{"compound": "Mn at the (20-21)[1-210] symmetric tilt boundary in hexagonal close-packed Ru", "system": "substitutional at Ru site, 1.39 solute atoms/nm²", "method": "r2SCAN", "shortest Mn-Ru distance [Å]": 2.70, "Bader charge of the Mn solute [e]": 0.76, "expansion normal to the boundary, relative to the clean one [Å]": 0.01, "magnetic moment of the Mn solute [μB]": 3.59}